Formula, Case, Theory, Remark, log10(k_des/s⁻¹) at 200 °C, log10(k_des/s⁻¹) at 300 °C, log10(k_des/s⁻¹) at 400 °C
(CH3)2NNH2/Pt(111) adsorption system, -, detailed balance with unit sticking on RPBE//rev-vdW-DF2, the same calculation in rev-vdW-DF2 missed its lab check on binding energies, 11.6, 12.6, 13.2
CH3NH2 on Al/Ru-terminated RuAl(110), -, detailed balance with unit sticking on rev-vdW-DF2, this method missed its lab check on binding energies, 4.3, 6.4, 7.8
cyclo[C(CH2)CHCHCHCH](ads) on Rh(100), -, detailed balance with unit sticking on optB88-vdW//rev-vdW-DF2, the same calculation in rev-vdW-DF2 missed its lab check on binding energies, -22.8, -15.6, -10.6
ZrCl3 adsorbed on Al-terminated D023-ZrAl3(110), -, detailed balance with unit sticking on rev-vdW-DF2, this method missed its lab check on binding energies, -12.9, -7.6, -3.9
Ni(CH2CHCH2)Cp adsorbed on Al-terminated Ni2Al3(10-11), -, detailed balance with unit sticking on rev-vdW-DF2, this method missed its lab check on binding energies, 5.3, 7.4, 8.8
Al(CH3)2I adsorbed on η2-CuAl(001) terminated by Al and Cu (axes b < c < a), -, detailed balance with unit sticking on optB88-vdW//rev-vdW-DF2, the same calculation in rev-vdW-DF2 missed its lab check on binding energies, -0.2, 3.0, 5.2
H2O2/Co(0001) adsorption system, -, detailed balance with unit sticking on r2SCAN+rVV10//rev-vdW-DF2, "the same calculation in rev-vdW-DF2 missed its lab check on binding energies; some starts fell apart, so it may be short-lived", 8.5, 9.7, 10.4
Ni(CO)4 adspecies on the Al termination of NiAl(100), -, detailed balance with unit sticking on optB88-vdW//rev-vdW-DF2, "the same calculation in rev-vdW-DF2 missed its lab check on binding energies; some starts fell apart, so it may be short-lived", -4.6, -0.5, 2.3
cyclo[CH(SiCl3)CHCHCHCH]* on Si/Ti-terminated Ti5Si3(0001), -, detailed balance with unit sticking on rev-vdW-DF2, this method missed its lab check on binding energies; the program warned about an electronic state, -5.5, -1.3, 1.7
adsorbed SiF2 on the silicon-terminated (210) surface of HfSi (indexed with b < c < a), -, detailed balance with unit sticking on rev-vdW-DF2, this method missed its lab check on binding energies, -2.4, 0.9, 3.2
Ni(dmap)2 adsorbed on Ni/Si-terminated NiSi(010) (axes b < a < c), dmap: 1-dimethylamino-2-propoxide, detailed balance with unit sticking on r2SCAN+rVV10//rev-vdW-DF2, "the same calculation in rev-vdW-DF2 missed its lab check on binding energies; some starts fell apart, so it may be short-lived", -24.5, -17.1, -12.0
Al(dmap)Cl2 adsorbed on Al/Cu-terminated θ-CuAl2(101), dmap: 1-dimethylamino-2-propoxide, detailed balance with unit sticking on optB88-vdW//rev-vdW-DF2, the same calculation in rev-vdW-DF2 missed its lab check on binding energies, -0.2, 2.9, 5.1
SiH3Cl(ads) on the mixed Sc–Si termination of ScSi(010) (unit cell edges c < a < b), -, detailed balance with unit sticking on RPBE//rev-vdW-DF2, "the same calculation in rev-vdW-DF2 missed its lab check on binding energies; some starts fell apart, so it may be short-lived", 9.2, 10.4, 11.3
cyclo[C(CH2)CHCHCHCH]* on Hf/N-terminated HfN(100), -, detailed balance with unit sticking on rev-vdW-DF2, this method missed its lab check on binding energies, -17.0, -11.0, -6.8
Mo(C6H6)2 on the Mo/Si-terminated (110) surface of tetragonal MoSi2, -, detailed balance with unit sticking on rev-vdW-DF2, this method missed its lab check on binding energies, 7.2, 8.7, 9.7
SiI3CH3 adspecies on the Si termination of Mo5Si3(110), -, detailed balance with unit sticking on rev-vdW-DF2, this method missed its lab check on binding energies, 9.0, 10.4, 11.3